Within ωB97M(2) with measured sublimation enthalpies, the reaction Rh(Me-amd)(CO)2(g) + O2(g) → Rh(s) + CH3NC(CH3)NCH2(g) + 2 CO2(g) + 1/2 H2(g) (Me-amd: N,N'-dimethylacetamidinate) (remark: the same calculation in ωB97M-V missed its lab check) is found to have a Δ_rH(298 K) of -4.01 eV.

the reaction 2 WOCl4(g) + B2H6(g) → W(s) + WO2Cl2(g) + 2 BCl3(g) + 3 H2(g) was studied in ωB97M(2) with measured sublimation enthalpies (remark: the same calculation in ωB97M-V missed its lab check), where its Δ_rH(298 K) equals -1.64 eV.